DFT results

According to r2SCAN, ZrP2 [I4/mcm] has a G of 88 GPa and a Young's modulus (Y) of 217 GPa.

At the r²SCAN+rVV10, against HSE06's band edges level, Te on I's site in HfI4 [C2/c] shows an ionization energy of the deepest defect level, measured from the nearer band edge of 1.25 eV, an EC − ED of 2.16 eV and an EA − EV of the dopant of 1.25 eV.

At the r2SCAN level, RbCu2I3 [Cmcm] shows a formation enthalpy of -0.71 eV per atom.

According to r2SCAN, InTi2OTe2 [P4/mmm, tetragonal] has a total magnetic moment per atom of 0.00 μB per atom.

At the r²SCANh level, ScAuPb [F-43m, cubic] shows a formation enthalpy of -0.69 eV per atom.

At the r²SCAN+rVV10 level, RaCd2As2 [Pnma, orthorhombic] shows a formation enthalpy of -0.74 eV per atom.

At the r²SCAN+rVV10 level, a neutral Te vacancy in BaLa2Te4 [I-42d] shows a net moment change per monovacancy (ΔM_vac) of 0.00 Bohr magnetons.

According to RPBE against the same mixture relaxed again, FeCoSb [F-43m, cubic] (compare: mixture) has an energy above the competing-phase mixture (RPBE) of 105 meV per atom.

At the HSE06 level, Al3Si2AsS2 [P3m1, trigonal] shows a calculated energy band gap of 1.27 eV.

According to r2SCAN, Cs2Hf7O15 [C2/m] has a K0 of 43 GPa.

At the r²SCAN, without spin-orbit coupling, over all directions level, carborundum (SiC) [Pbca, orthorhombic] shows an electron band mass of 0.42 m_e. In the lab, SiC (6H, P63mc) shows an electron mass of 0.61 m_e.

According to HSE06, Be2PCl [Pna21] has a calculated Eg (direct) of 4.43 eV, a mass density of 1.87 g/cm3 and an energy above the lowest-energy combination of other phases of 140 meV per atom.

According to r2SCAN, a LaBiMgTiO6(10-14) slab [R3, rhombohedral] has a surface energy per unit area of 1.15 J m-2.

According to HSE06, cadmium carbodiimide (CdCN2) [R-3m, rhombohedral] has a calculated Eg (direct) of 3.71 eV and a calculated E_gap with SO coupling of 3.63 eV.

At the r2SCAN level, a LaMn2AuTe2O12(001) slab [P-1, triclinic] shows a DFT-r2SCAN CO adsorption energy of -2.36 eV, a DFT-r2SCAN NO adsorption energy of 1.92 eV and a r²SCAN relative adsorption energy ΔΔE_ads(CO − NO) of -4.28 eV.

At the r²SCAN+U level, the (131) surface of GeMoO4 [Cmmm] shows a surface energy per unit area of 1.44 J m-2.